| Formula | Symmetry | Method | Interband contribution to ε$_{2}$ at 3 eV | Interband contribution to ε$_{2}$ at 5 eV |
|---|---|---|---|---|
| Fr$_{2}$I$_{6}$V | #166 | r2SCAN+U+rVV10 | 1.8 | 1.0 |
| AuInZr$_{2}$ | #123 | r2SCAN meta-GGA | 13 | 11 |